hexagonal TaN in P6̄m2, substitutional Rh impurity at the N site, chemical potentials bounded by the elemental phases or spontaneous vacancy formation, competing compounds not considered by optB86b-vdW on r²SCAN geometries (remark: not checked against measurements) => heat of solution of bulk rhodium at the Ta-rich limit 6.81 eV, heat of solution of bulk rhodium at the N-rich limit 9.48 eV
amorphous In-Zn oxide (In:Zn = 2:1), In atom (bonded to 6 O; 2.48 Å from the defect) at interstitial H (charge +1; as a hydroxyl; nearest metals Zn at 2.4 Å, In at 2.5 Å, In at 2.6 Å, In at 2.7 Å and Zn at 2.8 Å) by DFT (r2SCAN) (remark: not checked against measurements; a learned potential made the glass; without the cell's charged background, about 0.2 eV higher per unit of positive charge; with the core hole its sign may differ) => In 1s BE shift (initial state only) vs. mean In BE of the defect-free film -0.14 eV, initial-state indium 1s core-electron binding energy minus that of the same atom without the defect 0.28 eV
electron-impact ion-pair formation from gas-phase BCl₂(NC₄H₈) yielding BCl₂⁻ and rearranged NC₄H₈⁺, ligand: pyrrolidino by r²SCAN-D4//ωB97X-D3(BJ) (remark: not checked against measurements) => thermodynamic threshold energy at 0 K 9.29 eV
Ge_2O≡Ge• dangling bond with added NH₂, near the Al₂O₃/Ge(001) interface, at a depth of 0.8 Å in Ge, measured from interface 1 between its upper (001) face and Al₂O₃ by HISS (remark: one site in one model; the site was built around H, so may be tight; a lower structure may be missing; the passivant also bonds to other atoms; not checked against measurements) => ΔE_rxn for passivation against N₂ and H₂ molecules at a mid-gap EF of Ge (negative exothermic) -2.10 eV, reaction energy ΔE of defect + NH₃ → passivated defect + 1/2 H₂ (Fermi level at Ge midgap, negative when exothermic) -0.87 eV
*Al(CH₂CHCH₂)I₂ → *AlI₂ + *CH₂CHCH₂ on the Al-terminated (100) facet of NiAl by optB88-vdW//rev-vdW-DF2 (remark: this method puts whole depositions too far uphill; an adsorbate has partly split) => ΔE_rxn (species adsorbed separately) -0.31 eV
amorphous In-Zn oxide (In:Zn = 5:1), O atom (neighbours Zn at 1.94 Å (which has 4 O), In at 2.10 Å (6 O), In at 2.29 Å (5 O), In at 2.34 Å (5 O)), defect-free, quenched sample 7, rearranged to a lower form, 1 eV broadening, energy scale calibrated to ZnO's measured peak by r²SCAN with half a core hole (remark: such values missed their lab check; a learned potential made the glass) => onset energy of the oxygen K-edge NEXAFS spectrum at the 0.25 Mb level 531.32 eV, E_centroid (O K-edge XAS, 528–548 eV) 538.35 eV, position of the 1st of 3 absorption peaks at the O K edge 533.7 eV, O K-edge photoabsorption peak location (no. 2 of 3) 537.8 eV, E_peak (O K-edge absorption, peak 3 of 3) 539.9 eV
thermal ALD of W on W(110) from WH2Cp2, then O2, then H2, doses: 10 Pa for 2 s then 100 Pa for 10 s then 100 Pa for 10 s, with 5 s purges by a mean-field microkinetic model on rev-vdW-DF2 (worse than guessing on published processes) (remark: this model missed its lab check; the precursor already loosens a ligand as it lands; the model has no sink for the precursor's carbon, so any that stays limits growth; saturation is unsure, as dense layers rebuild the surface; self-limited growth) => net W loading per cycle at T = 300 °C 1.7 atoms/nm², net W loading per cycle at T = 400 °C 1.6 atoms/nm²
(2×1)-reconstructed silicon (100) surface with one chlorine atom bonded to each dimer atom, one impact of a neutral 25 eV Ne atom, vertical incidence, aimed 0.1 Å from the highest Si, line passing 0.75 Å from an Cl at z = +1.9 Å and 0.10 Å from an Si at z = 0 (z up from the top), slab 0 K by r²SCAN+rVV10 on r²SCAN geometries (remark: not checked against measurements; one trajectory, not a mean) => net energy change of the relaxed slab plus any departed species at rest, relative to the pristine slab and the free projectile 6.92 eV
sinoite (Si₂N₂O), substitutional Sc impurity at the Si site, charge +1, spin 1, about C1 symmetry, nucleus: Si with 1 O at 1.61 Å and 3 N at 1.70 to 1.73 Å, 3.36 Å from the atom with the most spin by DD-PBE0 on HSE06 geometries (remark: the isotropic part lacks core polarization) => A_iso(²⁹Si) 14.4 MHz, ²⁹Si anisotropic hyperfine parameter b (with A∥ = a + 2b) 0.24 MHz
diamond (C), substitutional Co impurity, charge -1, spin 1, about C3v symmetry, nucleus: C with 4 C at 1.53 to 1.55 Å, 3.86 Å from the atom with the most spin, mean of 3 alike by hybrid DFT (HSE06) => A_iso(¹³C) 4.65 MHz, axial component b of the carbon-13 hyperfine tensor (A∥ = a + 2b) 0.62 MHz, ∫(ρ↑ − ρ↓) dV over the atom's Voronoi cell 0.008 electrons, atomic s spin population ρs (PAW sphere) 0.001 electrons, p-orbital spin population in the atom's PAW sphere 0.004 electrons
rutile GeO2 in P42/mnm, Al on Ge's site next to Ga on Ge's site, charge 0, spin 1, about Cs symmetry, nucleus: Al with 6 O at 1.84 to 2.00 Å, part of the defect, 2.0 Å from the atom with the most spin by r²SCAN on HSE06 geometries (remark: the isotropic part lacks core polarization) => isotropic ²⁷Al HFCC -7.77 MHz, axial part b of the aluminum-27 hyperfine interaction (A∥ = A_iso + 2b) 0.37 MHz
B-Nb2O5 in C2/c, interstitial W, with the pure elements as reservoirs by hybrid DFT (HSE06) (remark: a lower state may be missing; a hybrid suits this metal reservoir poorly; not checked against measurements) => energy of formation for net charge +2 with the electron chemical potential at the VBM -5.15 eV, energy of formation for net charge 0 with the electron chemical potential at the VBM 1.94 eV
zinc blende AlN with Li on 12.5% of the cation sites and P on 12.5% of the cation sites, stress-free, one quasi-random Al36Li6P6N48 cell by r²SCAN+rVV10 => mean Bader net atomic charge on aluminum 2.49 e, mean Bader net atomic charge on phosphorus 3.44 e, mean Bader net atomic charge on lithium 0.87 e, mean Bader net atomic charge on nitrogen -2.41 e
amorphous InGaZnO₄ slab bearing 6.9 OH per square nanometer of surface, band of the O-H stretch of hydrogen-bonded OH bonded to Ga and In (one mode per cell) at the reacting site after the step O-H* + TiCl4 → O-TiCl3* + HCl, cell area 1.2 nm² by r²SCAN+rVV10 (remark: such values missed their lab check in r2SCAN+rVV10; one small patch, and a learned potential made the glass; the product may have lower forms) => harmonic frequency 3585 cm-1, harmonic wavenumber after deuteration (H → D) 2610 cm-1
SiO₂ glass with six Si atoms per OH group (represented by Si₃₆O₇₅H₆), reaction Si-O + HBr → Si-Br + H-O of one molecule with one Si-O bond, attack on Si bonded to 4 O, cleaving one 1.61 Å bond to O that bridges 2 Si at 141°, site chosen for low product energy by transition-state theory on r²SCAN+rVV10 (remark: not checked against measurements; the glass is a bond-switching model; rough, as the saddle's unstable mode wasn't resolved; no tunnelling or back reaction) => log10 prefactor (s⁻¹, incl. ZPE term, 900 °C) 11.7
Ni(CO)₄* on Al-terminated Ni₂Al₃(101̄1) by detailed balance with unit sticking on r²SCAN+rVV10//rev-vdW-DF2 (remark: the same calculation in rev-vdW-DF2 missed its lab check on binding energies) => desorption rate constant at 200 °C, log10(k/s⁻¹) -6.9, desorption rate constant at 300 °C, log10(k/s⁻¹) -2.4, desorption rate constant at 400 °C, log10(k/s⁻¹) 0.8